LiNi4Sn5 in P-6m2, no. 187
functional: PBEsol
resistivity at 300 K of a square wire 8 nm wide: 13.4 μΩ cm